First-principles data

When Ir_Mo point defect in suspended monolayer 2H-MoTe$_2$ is calculated with HSE06 (remark: such sites, shapes and spins missed their lab check), the Ir–Te bond length to the nearest neighbor (q = 0) is 2.59 Å, the Bader (QTAIM) charge of the Ir atom, q = 0 is -0.56 e, the Ir–Te bond length to the nearest neighbor (q = -1) is 2.62 Å and the Bader (QTAIM) charge of the Ir atom, q = -1 is -0.53 e.